First-principles data

ScLuF6 [P2/m, no. 10]
functional: PBEsol
mean distance between the scandium site and the 8 closest atoms: 2.167 angstrom